Calculated properties

surface-bound CHCHNH$_{2}$ on silicon-terminated NiSi$_{2}$(111)
functional: optB88-vdW//rev-vdW-DF2
remark: the same calculation in rev-vdW-DF2 missed its lab check
formation energy (against CH4(g), NH3(g) and H2(g)): 2.03 eV

diamond cubic Si, rhodium interstitial, net spin 2 μB at charge +1 and 1 μB at charge 0
functional: DD-r²SCAN
transition level above valence band (+1/0): 0.18 eV
transition level below conduction band (+1/0): 0.97 eV

gas-phase F-loss channel [TaHF$_{2}$]⁺ → [TaHF]⁺ + F
functional: ωB97M-V//ωB97X-D3(BJ)
remark: not checked against measurements
dissociation energy at 0 K: 6.33 eV

uncovered (111) face of copper, surface Cu atom (bonded to 9 Cu, and to N of the adsorbate; 0.2 Å above the adsorbate-free surface's top heavy atom) beside intact adsorbed imidazole, coverage 1.14 per nm²
functional: r²SCAN+rVV10
shortest bond length Cu-Cu: 2.55 Å
longest bond length Cu-Cu: 2.60 Å
bond length Cu-N (to the adsorbate): 2.01 Å

pair of identically oriented GaS monolayers stacked as AbbA BccB, sites lettered from the bottom, anions in capitals
functional: DFT-LDA
remark: not checked against measurements
interlayer spacing between the facing atomic planes: 3.010 Å
electrostatic potential step (vacuum above minus below): -23.3 mV
interlayer shear mode of rigid layers: 17.1 cm-1
interlayer breathing mode of rigid layers: 29.9 cm-1
mean electrostatic potential at the upper layer's atoms minus the lower's: -24.1 mV

AlN(10$\bar{1}$0) slab with each top Al terminated by a single NH$_{2}$ and each top N by a single H
functional: r²SCAN ΔSCF on r²SCAN+rVV10 geometries
remark: its lab check passed, but had no case like this; its calibration, in a metal, may not carry over
core-level Al 2p3/2 binding energy (interior line, about 6 Å deep, from the vacuum level, calibrated to one measured line): 77.44 eV

Si$_{0.5}$Ge$_{0.5}$(100)-(2×1) with its dimer atoms each bearing one H, etch step (*Ge)2(*SiH)GeH + H2O(g) → (*Ge)2(*SiH)Ge(OH) + H2(g) (H2O replacing H), 1.22 nm² cell
functional: r²SCAN+rVV10
remark: not checked against measurements; one random arrangement of the alloy
adsorption energy before reaction (negative if bound): -0.26 eV
reaction energy (from the separated reactants to the separated products): 0.00 eV
reaction energy (from the separated reactants to the adsorbed products, before desorption): -0.07 eV
desorption energy of the gaseous product: 0.07 eV

Cl at the asymmetric 70° grain boundary (10 -6 -4 1)/(8 -6 -2 -9) in hcp Ru, lowest arrangement found, 3.97 solute atoms per nm²
functional: PBEsol + Landauer transport
remark: the same calculation in r2SCAN missed its lab check on pure metals' clean boundaries; the solute changed the boundary's structure
specific resistance added to the clean boundary's: 0.228 fΩ m²
specific resistance: 0.991 fΩ m²
mean electron reflection probability (incident from the (10 -6 -4 1) grain): 58.4 %
mean electron reflection probability (incident from the (8 -6 -2 -9) grain): 63.4 %
Landauer conductance per area: 0.6144 ×10¹⁵ S/m²

gas-phase ion-pair formation e⁻ + InH2(NHMe) → InH2⁻ + NHMe⁺ (rearranged) + e⁻
functional: PBE0-D3(BJ)//ωB97X-D3(BJ)
remark: not checked against measurements
thermochemical threshold energy at 0 K: 7.60 eV

tetragonal ZrO$_{2}$ in P42/nmc with Ge at 6.25% of the cation sites and uncompensated O vacancies at 3.12% of the O sites, stress-free, one quasi-random Zr30Ge2O62 cell
functional: DFT (PBEsol)
remark: the same calculation in r2SCAN+rVV10 missed its lab check
mean static permittivity (at fixed strain): 41.9
lowest principal static permittivity (at fixed strain): 21.5
middle principal static permittivity (at fixed strain): 49.0
highest principal static permittivity (at fixed strain): 55.2

c-AsB, beryllium atom occupying a boron lattice site
functional: r²SCAN with HSE06 band edges
remark: this method missed its lab check
highest stable charge: 0.00 e
lowest stable charge: -1 e

gas-phase dissociative ionization e⁻ + SeMe(NCO) → SeMe + NCO⁺ + 2 e⁻
functional: r²SCAN-D4//ωB97X-D3(BJ)
remark: not checked against measurements
thermochemical threshold energy at 0 K: 14.26 eV

gaseous Y(NH2), name: amidoyttrium
functional: binary-encounter-Bethe (BEB) theory on Hartree-Fock orbitals with an ωB97M-V threshold
remark: not checked against measurements; Hartree-Fock's electronic state may differ from DFT's
peak total electron-impact ionization cross section: 9.09 Å²
electron energy at the peak of the ionization cross section: 48 eV

wurtzite GaN alloyed with Zn and Hf at 8.33% and 8.33% of the cation sites, respectively, stress-free, one quasi-random Ga40Zn4Hf4N48 cell, lowest unconstrained path found for polarization reversal in 48 formula units
functional: r²SCAN+rVV10
volume per cation site (at the transition state): 23.82 Å³
c/a ratio (at the transition state): 1.624
calculated band gap (at the transition state): 1.9 eV

cubic Cu$_{3}$Pt (space group Pm$\bar{3}$m), antiphase boundary on (001), with a shift of 1/2[110]
functional: DFT (r2SCAN)
remark: this method missed its lab check
fault energy: -15.2 mJ/m²

gaseous GeCl3(OtBu)⁻, doublet, anion of: (tert-butoxy)trichlorogermane
functional: ωB97X-D3(BJ)
largest Cl-Ge-O angle: 99 degrees

gaseous Ta(NH2)5, name: pentaamidotantalum
functional: binary-encounter-Bethe (BEB) theory on Hartree-Fock orbitals with an ωB97M-V threshold
remark: not checked against measurements; Hartree-Fock's electronic state may differ from DFT's
peak total electron-impact ionization cross section: 17.6 Å²
electron energy at the peak of the ionization cross section: 78 eV

α-quartz O$_{2}$Si, potassium interstitial, in the lowest form on its migration path
functional: DFT (r2SCAN)
remark: depends on the cell's size; not checked against measurements
relaxation volume (charge +1, Fermi level at the valence band top): 32.0 Å³
relaxation volume (charge +1, Fermi level at the conduction band bottom): 47.0 Å³

[TiO(OH)$_{4}$]²⁻(aq) + HF(aq) ⇌ [TiOF(OH)$_{3}$]²⁻(aq) + H$_{2}$O
functional: r²SCAN-D4/SMD//B3LYP-D4 with no outer waters
remark: not checked against measurements, and ωB97M-V/SMD's mean absolute error on binding constants is 8.1 log units
log10 of the equilibrium constant at 25 °C: 13.5

O-deficient orthorhombic Pca2_1 HfO$_{2}$ with uncompensated vacancies on 1.56% of the O sites, (111) film at -2% biaxial strain, Hf32O63 cell
functional: r²SCAN+rVV10
effective coordination number of Hf: 6.7
mean bond length of Hf: 2.115 Å
effective coordination number of O: 3.4
mean bond length of O: 2.114 Å

Al/GaS monolayer with one upper-face S monovacancy (one Al atom, no substrate)
functional: r²SCAN+rVV10
remark: this method missed its lab check; a lower state that displaces an atom of the sheet isn't counted
binding energy (at its deepest site, against the free atom, positive if bound): 2.30 eV
energy relative to bulk Al (at its deepest site): 1.43 eV
energy relative to an adatom on the pristine sheet (at its deepest site): -1.50 eV

RhAl (space group Pm-3m), free-standing 0.74 nm thick (100) film, 5 atomic layers, both faces Al-terminated, 300 K, current along [010], by projection on atomic spheres
functional: DFT (r2SCAN)
remark: magnetic here, unlike the bulk, perhaps spuriously; functionals differ widely on its moments
share of the ballistic conductance (layer 1 from the top, Al): 8.6 %
share of the ballistic conductance (layer 2 from the top, Rh): 40.3 %
share of the ballistic conductance (layer 3 from the top, Al): 2.3 %

technetium–barium neutral-atom pair in isolation, lowest electronic state found, classical scattering by the repulsive part of the potential, Tc striking Ba at rest, by laboratory energy
functional: scalar-relativistic r²SCAN
remark: not checked against measurements
nuclear stopping cross section (at 171 eV): 441 eV Å²
nuclear stopping cross section (at 514 eV): 873 eV Å²
nuclear stopping cross section (at 1713 eV): 1640 eV Å²
nuclear stopping cross section (at 5139 eV): 2670 eV Å²

monoclinic HfO$_{4}$Zr (space group Pc), hydrogen interstitial adjacent to an aluminum atom occupying a hafnium lattice site, polar orthorhombic phase, Hf and Zr in alternate (001) planes, charge 0, C1 symmetry, local vibrational mode: the highest of 2, mainly a stretch of O-H
functional: PBEsol at r²SCAN's lattice
harmonic wavenumber: 3247 cm-1